Calculated properties

BaPbV2O6 (I4mm) by r2SCAN+U -> magnetization M 0.00 μB/atom
Hf2Re3Os (P63/mmc) by r2SCAN -> magnetization M 0.00 μB/atom
Ni3Al (P63/mmc) by r2SCAN (remark: the magnetic order is undecided) -> magnetization M 0.00 μB/atom; vs expt.: Ni3Al (L12, Pm-3m): saturation moment per atom = 0.0575 μB
cobalt chromium oxide Co4Cr16O39 (Pmm2, no. 25) by r2SCAN+U (remark: the magnetic order is undecided) -> magnetization M 0.44 μB/atom
Cr1 P1 Se3 (P-1, no. 2) by r2SCAN+rVV10 -> magnetization M 0.60 μB/atom
lanthanum gold germanide LaAu2Ge (Cmcm, no. 63) by PBE -> magnetization M 0.00 μB/atom
Cl6 Nb1 Te2 (C2/m, no. 12) by r2SCAN+rVV10 -> magnetization M 0.00 μB/atom
cesium sodium sulfide Cs5NaS2 (I4/mcm, no. 140) by PBE -> magnetization M 0.00 μB/atom
Ba1 Cr1 O6 Si2 (P4/mmm, no. 123) by r2SCAN+U -> magnetization M 0.00 μB/atom
Ba1 Be1 H1 Sb1 (P3m1, no. 156) by PBE -> magnetization M 0.00 μB/atom
Al2 Be18 C11 Si1 (P-3m1, no. 164) by r2SCAN -> magnetization M 0.00 μB/atom
C2 F6 S1 (P2_1/m, no. 11) by r2SCAN+D4 -> magnetization M 0.00 μB/atom